Crystal & Space group & Functional & Remark & Result & lab value \\
\hline
Sm2PaPO4 & R-3m & r2SCAN & 4f levels left out & calculated least direct gap 1.10 eV & - \\
tetragonal MgMo$_2$S$_7$ & No. 113 & HSE06 & - & calculated least direct gap 2.16 eV & - \\
rhombohedral BaO$_4$S & No. 160 & r2SCAN & - & calculated least direct gap 6.95 eV & - \\
LuSeF & Pmmn & HSE06 & - & calculated least direct gap 3.58 eV & - \\
tetragonal Cu$_4$S$_4$Ti & No. 121 & HSE06+D3 & - & calculated least direct gap 2.81 eV; density 4.75 g/cm³; energy above competing phases -34 meV/atom & - \\
TcO2 & P42/mnm & HSE06 & - & calculated least direct gap 1.10 eV & - \\
ThOI2 & C2/m & HSE06 & - & calculated least direct gap 3.47 eV & - \\
tetragonal AgAlTe$_2$ & No. 122 & HSE06 & - & calculated least direct gap 2.12 eV & band gap = 2.27 eV (chalcopyrite, direct) \\
monoclinic CuSe$_2$Y & No. 12 & HSE06 & - & calculated least direct gap 2.04 eV & - \\
trigonal F$_{18}$Hg$_3$PbSi$_2$ & No. 147 & HSE06+D3 & - & calculated least direct gap 4.12 eV; density 6.11 g/cm³; energy above competing phases 1 meV/atom & - \\
orthorhombic HfO$_3$Rb$_2$ & No. 62 & HSE06 & - & calculated least direct gap 4.98 eV; density 5.62 g/cm³; energy above competing phases -48 meV/atom & - \\
hexagonal O$_7$P$_2$Sn & No. 176 & r2SCAN & - & calculated least direct gap 5.10 eV & - \\
β-MoSi$_2$ & No. 180 & r2SCAN & - & calculated least direct gap 0.70 eV & - \\
rhombohedral KLu$_2$NaO$_4$ & No. 166 & HSE06 & - & calculated least direct gap 5.50 eV & - \\
monoclinic BiGaO$_6$Sr$_2$ & No. 14 & HSE06 & - & calculated least direct gap 2.00 eV & - \\
Zn2TeSe & R3m & HSE06 & - & calculated least direct gap 1.55 eV & ZnSe0.5Te0.5 (alloy, F-43m): band gap = 2.3 eV \\